Computed values

Q: What does PET-MAD-S 1.6 (machine-learned potential) give for As5 Bi2 Ga6 In1 in Imm2 ((001)-plane biaxial strain: +2.25%, cell clamped out of plane)?
A: The energy relative to the unstrained cell is 9.758 meV/atom and the mean in-plane stress, positive in tension is 2.555 GPa.

Q: What does MACE-MPA-0 (machine-learned potential) give for O12 W1 Y6 in R-3 ([0001] axis strained by +2%, remaining dimensions unchanged)?
A: The energy relative to the unstrained cell is 4.017 meV/atom and the uniaxial stress, positive in tension is 4.443 GPa.

Q: What does SevenNet-0 (machine-learned potential) give for Ga2 Y3 Zn1 in I4/mmm ((001)-plane biaxial strain: +3%, cell clamped out of plane)?
A: The energy relative to the unstrained cell is 16.54 meV/atom and the mean in-plane stress, positive in tension is 3.601 GPa.

Task: estimate the DFT-PBEsol result for C1 Si9 Sn4 in Cm (uniaxially strained by +1.6% along [001]).
Answer: energy relative to the unstrained cell 2.394 meV/atom and uniaxial stress, positive in tension 2.239 GPa